First-principles data

| Compound | Space group | Method | Result |
|---|---|---|---|
| Tl2AgYCl6 | P21/c | r²SCAN+rVV10 | electrons per atom (filled shells, Tl 6s) 2.0; band centre from the valence band top (filled shells, Tl 6s) -3.18 eV; electrons per atom (filled shells, Tl 6p) 0.7; electrons per atom (filled shells, Ag 4d) 9.9; band centre from the valence band top (filled shells, Ag 4d) -1.43 eV; electrons per atom (filled shells, Y 4d) 1.6 |
| Tl3RuBr2F6 | C2/m, #12 | r2SCAN | electrons per atom (filled shells, Tl 6s) 1.9; band centre from the Fermi level (filled shells, Tl 6s) -3.76 eV; electrons per atom (filled shells, Tl 6p) 0.5; band centre from the Fermi level (filled shells, Tl 6p) -2.71 eV; electrons per atom (filled shells, Ru 4d) 5.3; band centre from the Fermi level (filled shells, Ru 4d) -5.92 eV |
| NpP2S6 | P4_2/m, #84 | r²SCAN+rVV10 | electrons per atom (filled shells, Np 6d) 2.3; electrons per atom (filled shells, Np 5f) 3.9; band centre from the valence band top (filled shells, Np 5f) -0.89 eV; electrons per atom (filled shells, P 3p) 2.9; electrons per atom (filled shells, S 3p) 4.4; band centre from the valence band top (filled shells, S 3p) -2.40 eV |
| Cs3CaMg2Cl9 | P-3m1, #164 | r²SCAN+rVV10 | electrons per atom (filled shells, Cs 5p) 6.0; band centre from the valence band top (filled shells, Cs 5p) -5.73 eV; electrons per atom (filled shells, Cl 3p) 5.8; band centre from the valence band top (filled shells, Cl 3p) -1.20 eV |
| Ce2Fe17N3 | R-3m | r2SCAN | electrons per atom (filled shells, N 2p) 4.2; band centre from the Fermi level (filled shells, N 2p) -5.26 eV |
| CdZrI6 | P-31m, #162 | r²SCAN+rVV10 | electrons per atom (filled shells, Cd 4d) 10; band centre from the valence band top (filled shells, Cd 4d) -8.09 eV; electrons per atom (filled shells, Zr 4d) 2.7; electrons per atom (filled shells, I 5p) 5.3; band centre from the valence band top (filled shells, I 5p) -1.66 eV |
| Y3IrSn | Cmcm, #63 | r2SCAN | electrons per atom (filled shells, Y 4d) 2.0; band centre from the Fermi level (filled shells, Y 4d) -2.11 eV; electrons per atom (filled shells, Ir 5d) 8.1; band centre from the Fermi level (filled shells, Ir 5d) -2.79 eV; electrons per atom (filled shells, Sn 5s) 1.4; band centre from the Fermi level (filled shells, Sn 5s) -7.52 eV |
| CaHfO3 | I4/mcm, #140 | r2SCAN | electrons per atom (filled shells, Hf 5d) 1.8; band centre from the valence band top (filled shells, Hf 5d) -3.01 eV; electrons per atom (filled shells, O 2p) 5.1; band centre from the valence band top (filled shells, O 2p) -1.90 eV |
| C12H8CuN10 | P2_1/c, #14 | r²SCAN+rVV10 | electrons per atom (filled shells, H 1s) 0.7; band centre from the valence band top (filled shells, H 1s) -6.34 eV |
| Cs3Rb2PuO6 | C2/m, #12 | r²SCAN+U | electrons per atom (filled shells, Cs 5p) 5.9; band centre from the valence band top (filled shells, Cs 5p) -7.85 eV; electrons per atom (filled shells, Rb 4p) 6.0; band centre from the valence band top (filled shells, Rb 4p) -9.74 eV; electrons per atom (filled shells, Pu 6d) 1.7; band centre from the valence band top (filled shells, Pu 6d) -2.43 eV |
| YMgAl4 | P-3m1, #164 | r2SCAN | electrons per atom (filled shells, Y 4d) 2.3; band centre from the Fermi level (filled shells, Y 4d) -2.02 eV; electrons per atom (filled shells, Al 3p) 2.4; band centre from the Fermi level (filled shells, Al 3p) -3.54 eV |
| BaAg4Al9 | I4/mcm | r2SCAN | electrons per atom (filled shells, Ba 5p) 6.0; band centre from the Fermi level (filled shells, Ba 5p) -14.01 eV; electrons per atom (filled shells, Ag 4d) 9.7; band centre from the Fermi level (filled shells, Ag 4d) -6.20 eV; electrons per atom (filled shells, Al 3p) 2.4; band centre from the Fermi level (filled shells, Al 3p) -4.18 eV |
| BiIn3Te2 | I4/mmm | r²SCAN+rVV10 | electrons per atom (filled shells, In 5p) 1.6; electrons per atom (filled shells, Te 5s) 1.7; band centre from the Fermi level (filled shells, Te 5s) -11.55 eV; electrons per atom (filled shells, Te 5p) 4.3; band centre from the Fermi level (filled shells, Te 5p) -3.18 eV |
| CaRhPd2In4 | R-3m | r2SCAN | electrons per atom (filled shells, Rh 4d) 8.5; band centre from the Fermi level (filled shells, Rh 4d) -2.23 eV; electrons per atom (filled shells, Pd 4d) 9.4; band centre from the Fermi level (filled shells, Pd 4d) -3.21 eV; electrons per atom (filled shells, In 5s) 1.2; band centre from the Fermi level (filled shells, In 5s) -5.80 eV |
| InCrSe2 | R3m | r2SCAN | electrons per atom (filled shells, In 5s) 1.7; band centre from the Fermi level (filled shells, In 5s) -4.01 eV; electrons per atom (filled shells, In 5p) 1.1; electrons per atom (filled shells, Cr 3d) 4.7; band centre from the Fermi level (filled shells, Cr 3d) -2.63 eV; electrons per atom (filled shells, Se 4p) 4.6 |
| Ti4Ta2C3As3 | C2/c, #15 | r2SCAN | electrons per atom (filled shells, Ti 3d) 2.9; band centre from the Fermi level (filled shells, Ti 3d) -2.64 eV; electrons per atom (filled shells, Ta 5d) 3.9; electrons per atom (filled shells, C 2p) 3.4; band centre from the Fermi level (filled shells, C 2p) -3.82 eV; electrons per atom (filled shells, As 4s) 1.6 |
| FeGeO | Amm2, #38 | r2SCAN | electrons per atom (filled shells, O 2p) 5.0; band centre from the Fermi level (filled shells, O 2p) -5.53 eV |
| TlVCl6 | R-3, #148 | r²SCAN+rVV10 | electrons per atom (filled shells, Tl 6s) 1.9; band centre from the valence band top (filled shells, Tl 6s) -2.82 eV; electrons per atom (filled shells, Tl 6p) 0.7; electrons per atom (filled shells, V 3d) 3.4; electrons per atom (filled shells, Cl 3p) 5.3; band centre from the valence band top (filled shells, Cl 3p) -1.87 eV |
| AgInGeSe4 | I-4, #82 | r²SCAN+rVV10 | electrons per atom (filled shells, Ag 4d) 9.8; band centre from the valence band top (filled shells, Ag 4d) -2.89 eV; electrons per atom (filled shells, In 5s) 1.0; band centre from the valence band top (filled shells, In 5s) -5.95 eV; electrons per atom (filled shells, In 5p) 1.6; electrons per atom (filled shells, Ge 4s) 1.3 |
| K2ThCl6 | P2_1/c, #14 | r²SCAN+rVV10 | electrons per atom (filled shells, K 3p) 6.0; band centre from the valence band top (filled shells, K 3p) -10.94 eV; electrons per atom (filled shells, Th 6d) 2.1; electrons per atom (filled shells, Th 5f) 0.6; band centre from the valence band top (filled shells, Th 5f) -0.57 eV; electrons per atom (filled shells, Cl 3p) 5.5 |
| YSc2Au2 | P4/mbm, #127 | r2SCAN | electrons per atom (filled shells, Y 4d) 2.2; band centre from the Fermi level (filled shells, Y 4d) -1.59 eV; electrons per atom (filled shells, Sc 3d) 1.8; band centre from the Fermi level (filled shells, Sc 3d) -1.80 eV; electrons per atom (filled shells, Au 5d) 9.6; band centre from the Fermi level (filled shells, Au 5d) -5.16 eV |
| C9H12ClCuN5O6 | P-1, #2 | r²SCAN+rVV10 | electrons per atom (filled shells, N 2p) 2.9; band centre from the valence band top (filled shells, N 2p) -5.99 eV; electrons per atom (filled shells, H 1s) 0.5; band centre from the valence band top (filled shells, H 1s) -7.09 eV; electrons per atom (filled shells, Cl 3p) 5.1; band centre from the valence band top (filled shells, Cl 3p) -3.74 eV |
| Zr6Fe7Al16 | Fm-3m | r2SCAN | electrons per atom (filled shells, Zr 4d) 3.2; band centre from the Fermi level (filled shells, Zr 4d) -1.78 eV; electrons per atom (filled shells, Fe 3d) 6.9; band centre from the Fermi level (filled shells, Fe 3d) -2.08 eV; electrons per atom (filled shells, Al 3p) 2.3; band centre from the Fermi level (filled shells, Al 3p) -3.46 eV |
| Ti2CuB2 | Cmmm, #65 | r2SCAN | electrons per atom (filled shells, Ti 3d) 2.9; band centre from the Fermi level (filled shells, Ti 3d) -2.12 eV; electrons per atom (filled shells, Cu 3d) 9.6; band centre from the Fermi level (filled shells, Cu 3d) -3.46 eV; electrons per atom (filled shells, B 2p) 2.7; band centre from the Fermi level (filled shells, B 2p) -4.03 eV |